crystal; system; theory; remark; lg(k′/s⁻¹) at 200 °C and 100 Pa coreactant partial pressure, pseudo-first-order; lg(k′/s⁻¹) at 300 °C and 100 Pa coreactant partial pressure, pseudo-first-order; lg(k′/s⁻¹) at 400 °C and 100 Pa coreactant partial pressure, pseudo-first-order
gas-phase reaction RhCp(CO)2 + H2 → RhH(CO)2 + CpH; -; transition-state theory on r2SCAN-D4//PBE0-D3(BJ); "not checked against measurements; the saddle lies below the separated products; oxidative addition wasn't searched"; -10.7; -8.2; -6.4
gas-phase reaction MoO2(iPr-amd)2 + H2 → MoO2H(iPr-amd) + HiPr-amd; iPr-amd: N,N'-diisopropylacetamidinato; transition-state theory on r2SCAN-D4//PBE0-D3(BJ); not checked against measurements; -10.1; -7.8; -6.1
gas-phase reaction Zr(NMe2)4 + H2S → Zr(NMe2)3(SH) + HNMe2; -; transition-state theory on CCSD(T)//PBE0-D3(BJ); "not checked against measurements; the reactants first form a complex; the barrier from the reactants' complex may be much higher"; 2.3; 2.3; 2.3
gas-phase reaction SiH2(NHtBu)2 + H2O → SiH(NHtBu)2(OH) + H2; -; transition-state theory on ωB97M(2)//PBE0-D3(BJ); "not checked against measurements; the barrier from the reactants' complex may be much higher"; -12.1; -9.7; -8.0
the gas-phase reaction HfF4 + H2S → HfF3(SH) + HF; -; transition-state theory on r2SCAN-D4//PBE0-D3(BJ); "not checked against measurements; the saddle lies below the separated products; the barrier from the reactants' complex may be much higher"; -2.2; -0.5; 0.1
gas-phase reaction Ru(iPr-amd)2(CO)2 + NH3 → Ru(NH2)(iPr-amd)(CO)2 + HiPr-amd; iPr-amd: N,N'-diisopropylacetamidinato; transition-state theory on ωB97M(2)//PBE0-D3(BJ); "not checked against measurements; the saddle lies below the separated products; the barrier from the reactants' complex may be much higher"; -5.5; -2.7; -0.6
gas-phase reaction Al(tBu)3 + HF → Al(tBu)2F + isobutane; -; transition-state theory on PBE0-D3(BJ); "not checked against measurements; the reactants first form a complex; the barrier from the reactants' complex may be much higher"; 5.8; 5.3; 4.9
gas-phase reaction Mg(dmap)2 + H2O → Mg(OH)(dmap) + Hdmap; dmap: 1-dimethylamino-2-propoxo; transition-state theory on CCSD(T)//PBE0-D3(BJ); "not checked against measurements; the saddle lies below the separated products; the reactants first form a complex; the barrier from the reactants' complex may be much higher"; 1.9; 3.4; 4.4
the gas-phase reaction OsCp2 + H2O → OsCp(OH) + CpH; -; transition-state theory on ωB97M(2)//PBE0-D3(BJ); "not checked against measurements; the saddle lies below the separated products; the barrier from the reactants' complex may be much higher"; -21.8; -17.4; -14.2
gas-phase reaction Ge2H6 + NH3 → GeH3(NH2) + GeH4; -; transition-state theory on ωB97M-V//PBE0-D3(BJ); "not checked against measurements; the barrier from the reactants' complex may be much higher"; -16.4; -12.9; -10.4
the gas-phase reaction CoCl2(tmeda) + H2 → CoHCl(tmeda) + HCl; tmeda: tetramethylethylenediamine; transition-state theory on PBE0-D3(BJ)//ωB97M-V; "not checked against measurements; the saddle lies below the separated products; oxidative addition wasn't searched"; -9.7; -6.5; -4.3
the gas-phase reaction Si(nPr)Cl3 + NH3 → Si(nPr)Cl2(NH2) + HCl; -; transition-state theory on PBE0-D3(BJ); "not checked against measurements; the barrier from the reactants' complex may be much higher"; -3.3; -2.4; -1.7
gas-phase reaction As(OEt)3 + HF → AsF(OEt)2 + EtOH; -; transition-state theory on ωB97M-V//PBE0-D3(BJ); "not checked against measurements; the barrier from the reactants' complex may be much higher"; -3.0; -2.1; -1.4
gas-phase reaction GaBr3 + H2S → GaBr2(SH) + HBr; -; transition-state theory on CCSD(T)//PBE0-D3(BJ); "not checked against measurements; the saddle lies below the separated products; the barrier from the reactants' complex may be much higher"; -0.5; 0.0; 0.4
gas-phase reaction Si(NEt2)4 + HF → SiF(NEt2)3 + HNEt2; -; transition-state theory on ωB97M-V//PBE0-D3(BJ); "not checked against measurements; the barrier from the reactants' complex may be much higher"; -2.5; -1.7; -1.1
gas-phase reaction CoCl2(tmeda) + SiH4 → CoHCl(tmeda) + SiH3Cl; tmeda: tetramethylethylenediamine; transition-state theory on PBE0-D3(BJ); "not checked against measurements; oxidative addition wasn't searched"; -9.2; -7.3; -5.9